tetragonal (P42/nmc) HfO2 with Mg on 6.25% of the cation sites and W on 6.25% of the cation sites, stress-free, one quasi-random Hf28Mg2W2O64 cell by DFT (PBEsol) (remark: the same calculation in r2SCAN+rVV10 missed its lab check; the tetragonal cell is distorted, and is tetragonal only on average; linear only in small fields) → average low-frequency dielectric constant at constant strain 41.9, lowest principal static κ at fixed strain 20.0, ε2^S (static, ε1^S ≤ ε2^S ≤ ε3^S, principal values) 48.2, maximum principal value of the clamped static dielectric tensor (constant strain) 57.6
N-doped monoclinic Hf0.5Zr0.5O2 (P21/c) with N on 3.12% of anion sites and charge-compensating vacancies on 1.56% of O sites, on a (111) polar-phase template at -2% epitaxial strain, in its own energetically favored orientation, one Hf16Zr16O61N2 quasirandom configuration by DFT-LDA (remark: not checked against measurements; the monoclinic phase is strongly distorted) → average low-frequency dielectric constant at constant strain 21.7, low-frequency clamped dielectric constant normal to the film, long axis at about 55° and twofold axis at about 55° to the normal, normal within its acute angle 20.9, average high-frequency dielectric constant ε∞ 5.24, lowest principal static κ at fixed strain 17.2, ε2^S (static, ε1^S ≤ ε2^S ≤ ε3^S, principal values) 21.3, maximum principal value of the clamped static dielectric tensor (constant strain) 26.7
perovskite SrHfO3 with 1 Bi_Sr and 1 Li_Sr substitutions in 8 formula units, 0 K clamped monodomain response, lowest-energy atomic arrangement found, zero-stress geometry in Pm, axes apc ≤ bpc ≤ cpc by DFT (PBEsol) (remark: the same calculation in r2SCAN+rVV10 missed its lab check; a very soft mode makes the permittivity uncertain along one axis; the cell is polar, so this may be a frozen ferroelectric's response) → average total (electronic + ionic) dielectric constant 47.9, static relative permittivity along the a axis 40.3, static dielectric constant along b 28.5, static dielectric constant along c 75.1
monoclinic (P21/c) ZrO2 with V on 6.25% of the cation sites and N on 3.12% of the anion sites, stress-free, one quasi-random Zr30V2O62N2 cell by HSE06 hybrid DFT → average low-frequency dielectric constant at constant strain 20.1, lowest principal static κ at fixed strain 17.6, ε2^S (static, ε1^S ≤ ε2^S ≤ ε3^S, principal values) 21.3, maximum principal value of the clamped static dielectric tensor (constant strain) 21.4
polar orthorhombic (Pca21) Hf0.5Zr0.5O2 with Ba on 6.25% of the cation sites and W on 6.25% of the cation sites, stress-free, one quasi-random Hf14Zr14Ba2W2O64 cell by r2SCAN+rVV10 → average low-frequency dielectric constant at constant strain 29.2, ε11^S (static, a = long axis) 23.3, b-axis static k value at fixed strain 32.2, κ along the polar axis c (static, fixed strain) 32.1
anatase-type TiO2 with Ti-site co-doping by 3 P and 1 Li per 16 formula units, stress-free P1 cell, most stable atomic arrangement found, axes from the ideal anatase lattice (a ≤ b), evaluated for a single domain at 0 K with strain clamped by DFT (PBEsol) (remark: the same calculation in r2SCAN+rVV10 missed its lab check) → average total (electronic + ionic) dielectric constant 30.2, static relative permittivity along the a axis 36.5, static dielectric constant along b 33.3, static dielectric constant along c 20.6